Computed values

Mn2CoMg (F-43m, #216) by M06-SX (remark: not the ground state) -> magnetic moment 2.58 μB per atom